Compound & Symmetry & Theory & Result \\
\hline
La2SnS4 & I-42d, no. 122 & r2SCAN+rVV10 & volume 23.8 Å³ per atom \\
Li4(OH)3Cl & P21/m, no. 11 & r2SCAN & net moment 0.00 μB per atom \\
K2CdSiTe4 & C2, no. 5 & r2SCAN+rVV10 & volume 35.9 Å³ per atom \\
RhZnAs & F-43m & r2SCAN & density 8.08 g/cm³; energy above competing phases 225 meV/atom; cohesive energy 3.53 eV/atom; states at Fermi level 0.65 per eV per atom \\
Cs2(NO2)Cl & Amm2, no. 38 & HSE06+D3 & energy of formation -1.41 eV per atom \\
Ge2Sb2Se3S2 & Cm, no. 8 & HSE06 & theoretical least direct gap 0.35 eV; theoretical band gap with spin-orbit coupling 0.28 eV \\
NaIrP & P213, no. 198 & r2SCAN & net moment 0.00 μB per atom \\
Pb2InTe3 & P-3m1, no. 164 & isotropic Eliashberg theory in PBEsol & superconducting temperature by isotropic Eliashberg theory 4.5 K \\
Hg4BClF3 & P1, no. 1 & r2SCAN+rVV10 & width of the clear window above the lowest plasmon 1.45 eV; width of the hyperbolic range of photon energy 4.17 eV; chroma C* 1; lightness L* 71; redness a* 0.00; yellowness b* -1 \\
LiTlO2 & Pnma, no. 62 & r2SCAN & density 8.20 g/cm³; cohesive energy 3.61 eV/atom \\
Na2BeSiO4 & Cm, no. 8 & r2SCAN & net moment 0.00 μB per atom \\
Sr2Cu2Cl & P-6m2 & r2SCAN & volume 26.0 Å³ per atom \\